Relaxed structures from a DFT study of a Ga vacancy near the interface of pseudomorphic Al0.5Ga0.5N on GaN(0001)

They can include metastable forms and reference structures, such as a clean host or a free molecule. Learned potentials proposed many of the starting structures, and made any amorphous part.

A periodic cell (Al80Ga239N320, charge -1, net moment 2 μB), relaxed in HSE06:
639
Lattice="12.7344 11.0283 0 -12.7344 11.0283 0 0 0 25.6158" pbc="T T T"
N 0.001 1.84 0.724
N -4.778 4.594 0.68
N -1.59 4.597 0.722
N 1.589 4.595 0.676
N 4.776 4.597 0.722
N -6.37 7.351 0.681
N -3.182 7.354 0.723
N -0.003 7.351 0.675
N 3.185 7.354 0.72
N 6.364 7.351 0.678
N -11.141 10.111 0.726
N -7.962 10.108 0.681
N -4.774 10.111 0.725
N -1.594 10.108 0.678
N 1.593 10.111 0.72
N 4.772 10.108 0.677
N 7.96 10.111 0.724
N 11.14 10.109 0.681
N -9.554 12.866 0.679
N -6.366 12.868 0.725
N -3.186 12.865 0.68
N 0.001 12.868 0.724
N 3.181 12.865 0.679
N 6.368 12.868 0.724
N 9.548 12.866 0.68
N -4.778 15.622 0.68
N -1.591 15.624 0.726
N 1.589 15.622 0.681
N 4.776 15.625 0.725
N -3.183 18.382 0.726
N -0.003 18.379 0.682
N 3.185 18.382 0.726
Ga -3.189 3.674 1.333
Ga 0.004 3.68 1.345
Ga 3.177 3.675 1.332
Ga -4.78 6.431 1.334
Ga -1.587 6.437 1.345
Ga 1.586 6.431 1.33
Ga 4.779 6.437 1.345
Ga -9.547 9.193 1.349
Ga -6.373 9.188 1.335
Ga -3.179 9.193 1.347
Ga -0.005 9.188 1.331
Ga 3.187 9.193 1.344
Ga 6.36 9.188 1.332
Ga 9.554 9.194 1.348
Ga -7.965 11.945 1.334
Ga -1.597 11.944 1.333
Ga 1.596 11.95 1.346
Ga 4.769 11.944 1.333
Ga 11.137 11.945 1.334
Ga -11.139 11.951 1.347
Ga -4.771 11.95 1.348
Ga 7.963 11.951 1.347
Ga -6.364 14.708 1.347
Ga -3.189 14.701 1.334
Ga 0.004 14.707 1.348
Ga 3.178 14.701 1.334
Ga 6.372 14.707 1.348
Ga -4.782 17.459 1.334
Ga -1.588 17.464 1.349
Ga 1.586 17.458 1.335
Ga 4.78 17.464 1.349
Ga -0.006 20.216 1.335
N -3.186 3.675 3.293
N 0.001 3.678 3.3
N 3.181 3.675 3.292
N -4.778 6.432 3.294
N -1.591 6.435 3.3
N 1.589 6.433 3.29
N 4.776 6.434 3.299
N -9.55 9.191 3.304
N -6.37 9.189 3.295
N -3.182 9.191 3.301
N -0.003 9.189 3.291
N 3.184 9.191 3.298
N 6.364 9.189 3.293
N 9.552 9.191 3.303
N -11.142 11.948 3.302
N -7.962 11.946 3.294
N -4.774 11.948 3.303
N -1.594 11.946 3.293
N 1.593 11.948 3.3
N 4.772 11.946 3.293
N 7.96 11.949 3.302
N 11.14 11.946 3.294
N -6.367 14.706 3.302
N -3.186 14.703 3.295
N 0.001 14.705 3.303
N 3.181 14.703 3.295
N 6.368 14.705 3.303
N -4.779 17.461 3.294
N -1.591 17.462 3.304
N 1.589 17.46 3.296
N 4.776 17.462 3.304
N -0.003 20.217 3.295
Ga -0.002 1.839 3.932
Ga -4.775 4.596 3.936
Ga -1.593 4.595 3.931
Ga 1.591 4.597 3.933
Ga 4.773 4.596 3.931
Ga -6.367 7.352 3.936
Ga -3.184 7.351 3.932
Ga 0 7.353 3.934
Ga 3.181 7.352 3.93
Ga 6.366 7.353 3.935
Ga -11.145 10.109 3.932
Ga -7.959 10.11 3.936
Ga -4.776 10.108 3.932
Ga -1.591 10.109 3.935
Ga 1.59 10.108 3.931
Ga 4.774 10.11 3.934
Ga 7.956 10.109 3.931
Ga 11.142 10.11 3.936
Ga -9.551 12.868 3.934
Ga -6.369 12.866 3.932
Ga -3.183 12.866 3.936
Ga -0.001 12.864 3.933
Ga 3.183 12.866 3.936
Ga 6.365 12.865 3.932
Ga 9.551 12.868 3.936
Ga -4.776 15.624 3.935
Ga -1.594 15.622 3.933
Ga 1.592 15.623 3.937
Ga 4.774 15.622 3.933
Ga -3.186 18.38 3.932
Ga 0 18.381 3.936
Ga 3.182 18.379 3.933
N -0.002 1.838 5.889
N -4.776 4.595 5.892
N -1.593 4.595 5.888
N 1.59 4.596 5.888
N 4.774 4.596 5.889
N -6.368 7.351 5.893
N -3.185 7.352 5.889
N -0.001 7.352 5.888
N 3.181 7.352 5.885
N 6.365 7.352 5.891
N -11.144 10.108 5.89
N -7.96 10.109 5.892
N -4.776 10.108 5.89
N -1.592 10.109 5.89
N 1.591 10.108 5.887
N 4.774 10.109 5.889
N 7.958 10.109 5.889
N 11.142 10.109 5.892
N -9.552 12.866 5.89
N -6.369 12.865 5.89
N -3.184 12.866 5.893
N -0.001 12.865 5.89
N 3.182 12.865 5.891
N 6.365 12.865 5.89
N 9.55 12.867 5.892
N -4.776 15.623 5.891
N -1.593 15.622 5.891
N 1.591 15.622 5.893
N 4.774 15.622 5.891
N -3.185 18.38 5.89
N -0.001 18.38 5.893
N 3.182 18.379 5.891
Ga -3.183 3.677 6.529
Ga -0.001 3.678 6.528
Ga 3.181 3.677 6.525
Ga -4.774 6.433 6.528
Ga -1.591 6.433 6.529
Ga 1.591 6.434 6.529
Ga 4.77 6.435 6.53
Ga -9.552 9.189 6.527
Ga -6.367 9.19 6.527
Ga -3.183 9.189 6.528
Ga 0.001 9.189 6.529
Ga 3.181 9.188 6.53
Ga 6.365 9.192 6.526
Ga 9.548 9.19 6.527
Ga -11.145 11.948 6.527
Ga -7.96 11.948 6.527
Ga -4.777 11.946 6.527
Ga -1.591 11.945 6.529
Ga 1.591 11.943 6.53
Ga 4.774 11.945 6.53
Ga 7.957 11.947 6.528
Ga 11.142 11.948 6.527
Ga -6.37 14.704 6.526
Ga -3.185 14.704 6.528
Ga -0.001 14.701 6.529
Ga 3.183 14.701 6.53
Ga 6.366 14.703 6.528
Ga -4.778 17.461 6.526
Ga -1.594 17.46 6.527
Ga 1.591 17.46 6.528
Ga 4.774 17.459 6.528
Ga -0.001 20.218 6.527
N -3.183 3.677 8.483
N -0.002 3.676 8.482
N 3.18 3.674 8.476
N -4.776 6.433 8.483
N -1.593 6.433 8.483
N 1.59 6.433 8.477
N 4.77 6.434 8.486
N -9.553 9.188 8.485
N -6.368 9.189 8.483
N -3.184 9.19 8.485
N 0 9.19 8.479
N 3.182 9.188 8.481
N 6.367 9.192 8.478
N 9.549 9.19 8.485
N -11.145 11.946 8.484
N -7.961 11.946 8.482
N -4.777 11.946 8.486
N -1.593 11.946 8.483
N 1.591 11.944 8.485
N 4.774 11.946 8.482
N 7.958 11.948 8.485
N 11.142 11.947 8.482
N -6.369 14.703 8.483
N -3.186 14.704 8.484
N -0.002 14.702 8.486
N 3.183 14.701 8.485
N 6.366 14.703 8.486
N -4.776 17.461 8.481
N -1.594 17.46 8.486
N 1.591 17.459 8.484
N 4.774 17.459 8.486
N -0.001 20.217 8.483
Ga -0.002 1.841 9.123
Ga -4.774 4.595 9.12
Ga -1.591 4.597 9.127
Ga 1.591 4.6 9.126
Ga 4.768 4.593 9.116
Ga -6.366 7.351 9.119
Ga -3.182 7.35 9.124
Ga 0.004 7.352 9.129
Ga 3.171 7.354 9.139
Ga 6.365 7.356 9.113
Ga -11.146 10.109 9.12
Ga -7.959 10.109 9.118
Ga -4.776 10.107 9.122
Ga -1.587 10.106 9.122
Ga 1.593 10.103 9.135
Ga 4.77 10.105 9.129
Ga 7.954 10.109 9.122
Ga 11.142 10.11 9.118
Ga -9.553 12.868 9.118
Ga -6.37 12.865 9.121
Ga -3.183 12.865 9.12
Ga 0 12.86 9.126
Ga 3.183 12.86 9.126
Ga 6.363 12.863 9.124
Ga 9.551 12.868 9.12
Ga -4.778 15.624 9.119
Ga -1.594 15.62 9.122
Ga 1.592 15.62 9.12
Ga 4.773 15.619 9.123
Ga -3.187 18.38 9.12
Ga 0 18.379 9.118
Ga 3.181 18.378 9.121
N -0.005 1.833 11.078
N -4.773 4.597 11.074
N -1.593 4.595 11.083
N 1.594 4.591 11.065
N 4.767 4.588 11.07
N -6.368 7.352 11.074
N -3.188 7.351 11.079
N 0 7.356 11.067
N 3.171 7.35 11.088
N 6.37 7.358 11.065
N -11.147 10.104 11.079
N -7.959 10.108 11.074
N -4.781 10.107 11.08
N -1.593 10.111 11.075
N 1.589 10.102 11.079
N 4.78 10.107 11.07
N 7.959 10.11 11.08
N 11.144 10.108 11.073
N -9.551 12.862 11.073
N -6.373 12.864 11.08
N -3.184 12.868 11.075
N -0.003 12.863 11.081
N 3.185 12.863 11.079
N 6.364 12.866 11.08
N 9.554 12.869 11.074
N -4.778 15.626 11.077
N -1.597 15.62 11.081
N 1.592 15.622 11.076
N 4.771 15.62 11.081
N -3.187 18.379 11.079
N 0.001 18.379 11.074
N 3.179 18.377 11.08
Ga -3.182 3.679 11.722
Ga 0.009 3.682 11.718
Ga 3.169 3.677 11.715
Ga -4.776 6.433 11.719
Ga -1.579 6.441 11.719
Ga 4.754 6.445 11.674
Ga -9.551 9.189 11.707
Ga -6.37 9.187 11.718
Ga -3.18 9.19 11.709
Ga 0.003 9.182 11.726
Ga 6.358 9.194 11.718
Ga 9.55 9.192 11.707
Ga -11.145 11.947 11.706
Ga -7.965 11.945 11.717
Ga -4.776 11.947 11.706
Ga -1.594 11.943 11.72
Ga 1.594 11.932 11.723
Ga 4.772 11.934 11.731
Ga 11.14 11.946 11.719
Ga 7.96 11.951 11.708
Ga -6.375 14.707 11.706
Ga -3.191 14.703 11.719
Ga 0 14.7 11.709
Ga 3.18 14.695 11.721
Ga 6.37 14.704 11.709
Ga -4.785 17.465 11.716
Ga -1.592 17.461 11.706
Ga 1.588 17.456 11.718
Ga 4.776 17.46 11.707
Ga -0.004 20.215 11.717
Ga 1.589 6.432 11.805
Ga 3.185 9.177 11.791
N 5.03 6.324 13.584
N 0.009 3.644 13.667
N 3.142 3.638 13.683
N -3.217 3.66 13.687
N 1.405 6.31 13.666
N -4.819 6.421 13.686
N -1.603 6.458 13.669
N -9.522 9.203 13.662
N -6.401 9.173 13.686
N -3.161 9.214 13.663
N -0.04 9.174 13.688
N 6.354 9.192 13.688
N 9.584 9.207 13.662
N 3.239 9.35 13.658
N -7.993 11.924 13.686
N -1.63 11.934 13.687
N 11.104 11.915 13.685
N -11.116 11.95 13.662
N -4.748 11.964 13.661
N 1.605 11.984 13.67
N 4.773 11.968 13.694
N 7.997 11.975 13.662
N -6.339 14.711 13.663
N -3.22 14.689 13.687
N 0.023 14.73 13.663
N 3.152 14.691 13.688
N 6.403 14.737 13.662
N -4.79 17.449 13.687
N 1.56 17.443 13.686
N -1.559 17.479 13.661
N 4.801 17.48 13.662
N -0.031 20.196 13.686
Al 0.017 7.331 14.25
Ga -0.007 1.821 14.281
Al -4.773 4.602 14.265
Ga -1.579 4.604 14.27
Al 1.565 4.606 14.253
Ga 4.746 4.552 14.291
Al -6.374 7.352 14.266
Ga -3.193 7.358 14.28
Al 6.409 7.398 14.284
Ga -11.142 10.104 14.28
Al -7.963 10.105 14.266
Ga -4.774 10.11 14.279
Al -1.587 10.105 14.264
Ga 1.625 10.077 14.265
Al 4.762 10.12 14.262
Ga 7.968 10.125 14.279
Al 11.14 10.104 14.267
Al -9.562 12.856 14.265
Ga -6.368 12.859 14.278
Al -3.188 12.866 14.265
Ga 0 12.868 14.278
Al 3.181 12.858 14.261
Ga 6.378 12.884 14.28
Al 9.554 12.871 14.265
Al -4.784 15.626 14.265
Ga -1.594 15.625 14.279
Al 1.588 15.62 14.265
Ga 4.777 15.624 14.278
Ga -3.17 18.386 14.279
Al 0 18.377 14.266
Ga 3.184 18.379 14.279
N 0.025 1.842 16.244
N -4.807 4.582 16.165
N -1.564 4.612 16.238
N 1.553 4.554 16.166
N 4.803 4.6 16.24
N -6.405 7.335 16.165
N -0.05 7.34 16.165
N 6.347 7.343 16.169
N -3.166 7.374 16.243
N -11.115 10.121 16.24
N -7.994 10.088 16.164
N -4.751 10.127 16.24
N -1.63 10.095 16.165
N 1.608 10.139 16.241
N 4.762 10.113 16.172
N 7.994 10.131 16.242
N 11.111 10.087 16.165
N -9.585 12.841 16.165
N -3.221 12.85 16.164
N 9.522 12.849 16.165
N -6.341 12.878 16.239
N 0.02 12.891 16.241
N 3.151 12.853 16.165
N 6.405 12.895 16.243
N -4.811 15.606 16.164
N -1.567 15.643 16.24
N 1.556 15.607 16.164
N 4.804 15.643 16.24
N -3.151 18.399 16.24
N -0.033 18.361 16.164
N 3.21 18.396 16.24
N 3.219 7.369 16.452
Ga -3.191 3.675 16.801
Al -0.001 3.671 16.796
Ga 3.162 3.667 16.806
Ga -4.787 6.432 16.806
Al -1.593 6.439 16.794
Ga 1.551 6.411 16.752
Al 4.82 6.414 16.799
Al -9.547 9.191 16.802
Ga -6.378 9.185 16.805
Al -3.18 9.196 16.8
Ga -0.008 9.186 16.794
Al 3.189 9.242 16.767
Ga 6.358 9.2 16.81
Al 9.556 9.196 16.803
Al -11.14 11.946 16.802
Ga -7.972 11.94 16.805
Al -4.772 11.949 16.801
Ga -1.603 11.942 16.802
Ga 11.131 11.939 16.807
Al 1.591 11.955 16.792
Ga 4.773 11.957 16.802
Al 7.967 11.956 16.802
Al -6.361 14.7 16.801
Ga -3.195 14.699 16.804
Al 0.002 14.709 16.801
Ga 3.173 14.7 16.802
Al 6.375 14.714 16.802
Ga -4.775 17.457 16.808
Al -1.586 17.465 16.803
Ga 1.582 17.455 16.806
Al 4.779 17.465 16.802
Ga -0.01 20.212 16.807
N 0.03 3.692 18.696
N 1.555 6.412 18.749
N 4.82 6.447 18.698
N -1.563 6.453 18.695
N -9.518 9.21 18.698
N -3.152 9.212 18.698
N 3.219 9.221 18.686
N 9.585 9.21 18.699
N -11.109 11.965 18.699
N -4.743 11.968 18.698
N 1.624 11.974 18.694
N 7.994 11.969 18.699
N -6.333 14.722 18.696
N 0.032 14.728 18.698
N 6.401 14.729 18.699
N -1.558 17.482 18.699
N 4.808 17.483 18.698
N -3.217 3.659 18.766
N 3.152 3.655 18.768
N -4.81 6.417 18.768
N -6.401 9.173 18.767
N -0.035 9.175 18.763
N 6.339 9.175 18.77
N -7.992 11.928 18.767
N -1.626 11.932 18.766
N 4.745 11.937 18.767
N 11.109 11.927 18.769
N -3.217 14.687 18.766
N 3.151 14.69 18.766
N -4.804 17.444 18.767
N 1.559 17.445 18.767
N -0.032 20.2 18.768
Ga 0.007 1.843 19.333
Al -4.781 4.594 19.333
Ga -1.585 4.601 19.329
Al 1.583 4.594 19.322
Ga 4.782 4.596 19.333
Al -6.374 7.35 19.334
Al -0.006 7.35 19.319
Ga -3.176 7.358 19.331
Ga 3.186 7.36 19.308
Al 6.365 7.353 19.334
Ga -11.135 10.113 19.335
Al -7.966 10.106 19.334
Ga -4.768 10.114 19.333
Al -1.597 10.107 19.329
Ga 1.598 10.117 19.321
Al 4.77 10.111 19.326
Ga 7.968 10.117 19.335
Al 11.136 10.106 19.335
Al -9.558 12.862 19.333
Ga -6.36 12.87 19.334
Al -3.19 12.864 19.332
Ga 0.007 12.873 19.33
Al 3.177 12.866 19.329
Ga 6.376 12.875 19.333
Al 9.545 12.865 19.333
Al -4.782 15.62 19.333
Ga -1.585 15.629 19.334
Al 1.585 15.621 19.333
Ga 4.782 15.63 19.333
Ga -3.174 18.387 19.336
Al -0.006 18.378 19.335
Ga 3.191 18.385 19.335
N -4.811 4.577 21.227
N 1.556 4.575 21.22
N -6.404 7.333 21.228
N -0.036 7.333 21.218
N 6.333 7.333 21.227
N -7.995 10.089 21.228
N -1.628 10.091 21.225
N 4.741 10.091 21.223
N 11.107 10.089 21.229
N -9.587 12.845 21.227
N -3.22 12.847 21.227
N 3.148 12.849 21.225
N 9.516 12.848 21.227
N -4.811 15.604 21.227
N 1.556 15.605 21.227
N -0.036 18.361 21.229
N 0.03 1.855 21.296
N -1.562 4.614 21.294
N 4.805 4.612 21.295
N -3.155 7.371 21.295
N 3.214 7.371 21.281
N -11.113 10.126 21.298
N -4.747 10.128 21.297
N 1.622 10.129 21.289
N 7.99 10.129 21.298
N -6.338 12.884 21.297
N 0.029 12.886 21.295
N 6.398 12.886 21.297
N -1.563 15.642 21.297
N 4.805 15.642 21.297
N -3.153 18.399 21.298
N 3.213 18.399 21.298
Ga -3.193 3.672 21.862
Al 0.005 3.681 21.86
Ga 3.171 3.672 21.859
Ga -4.785 6.429 21.862
Al -1.586 6.438 21.859
Ga 1.582 6.43 21.852
Al 4.778 6.438 21.857
Al -9.546 9.194 21.866
Ga -6.378 9.185 21.863
Al -3.179 9.194 21.862
Ga -0.01 9.185 21.854
Al 3.188 9.194 21.854
Ga 6.356 9.187 21.86
Al 9.555 9.194 21.866
Ga -7.97 11.942 21.863
Ga -1.602 11.942 21.86
Ga 4.764 11.943 21.859
Ga 11.132 11.943 21.863
Al -11.138 11.951 21.865
Al -4.771 11.951 21.864
Al 1.596 11.951 21.86
Al 7.964 11.952 21.864
Al -6.363 14.708 21.864
Ga -3.195 14.699 21.863
Al 0.004 14.708 21.864
Ga 3.173 14.699 21.862
Al 6.372 14.709 21.864
Ga -4.786 17.456 21.863
Al -1.587 17.465 21.866
Ga 1.581 17.456 21.864
Al 4.78 17.465 21.865
Ga -0.011 20.213 21.865
N -3.218 3.658 23.822
N 0.035 3.697 23.757
N 3.149 3.657 23.82
N -4.81 6.415 23.822
N 1.558 6.415 23.815
N -1.557 6.455 23.756
N 4.809 6.455 23.755
N -9.516 9.211 23.762
N -6.402 9.171 23.823
N -3.149 9.212 23.759
N -0.034 9.171 23.817
N 3.218 9.211 23.753
N 6.333 9.172 23.82
N 9.585 9.211 23.762
N -7.993 11.928 23.823
N -1.626 11.929 23.821
N 4.741 11.929 23.82
N 11.108 11.928 23.823
N -11.108 11.968 23.76
N -4.741 11.968 23.76
N 1.626 11.969 23.757
N 7.994 11.969 23.76
N -6.333 14.725 23.76
N -3.218 14.686 23.823
N 0.034 14.726 23.76
N 3.149 14.686 23.822
N 6.402 14.726 23.76
N -4.81 17.442 23.822
N 1.557 17.443 23.824
N -1.557 17.482 23.762
N 4.81 17.483 23.761
N -0.034 20.199 23.824
Ga 0.005 1.843 24.387
Al -4.779 4.594 24.397
Ga -1.587 4.6 24.385
Al 1.587 4.595 24.393
Ga 4.779 4.6 24.385
Al -6.371 7.351 24.398
Ga -3.178 7.356 24.386
Al -0.003 7.351 24.391
Ga 3.188 7.356 24.383
Al 6.362 7.351 24.394
Ga -11.138 10.113 24.39
Al -7.963 10.108 24.398
Ga -4.77 10.113 24.388
Al -1.595 10.107 24.394
Ga 1.597 10.112 24.383
Al 4.77 10.108 24.393
Ga 7.963 10.113 24.388
Al 11.138 10.108 24.398
Al -9.555 12.865 24.396
Ga -6.362 12.87 24.389
Al -3.187 12.865 24.397
Ga 0.005 12.869 24.387
Al 3.179 12.864 24.395
Ga 6.371 12.87 24.387
Al 9.547 12.865 24.397
Al -4.78 15.622 24.397
Ga -1.587 15.627 24.389
Al 1.588 15.622 24.398
Ga 4.78 15.627 24.389
Ga -3.179 18.384 24.389
Al -0.004 18.379 24.399
Ga 3.188 18.384 24.39
